When Pd₄BiP (Cm, #8) is calculated with SCAN+rVV10 (remark: doubtful: it includes the strain energy of another functional's geometry), the mixing energy relative to Pd₂P and Pd₂Bi in the Cmc21 structure is 7.621 meV atom⁻¹.
We ran DFT-HSE06 on Pd₈BiP₃ (Cm, #8) (remark: doubtful: the cell and its end members may not have kept one structure) and found that its mixing energy relative to Pd₂P and Pd₂Bi in the Cmc21 structure is -11.57 meV atom⁻¹.